First-principles data

cubic Ru1 Ta1 V1 W1 [#216] by r2SCAN -> average volume per atom 15.0 Å³ per atom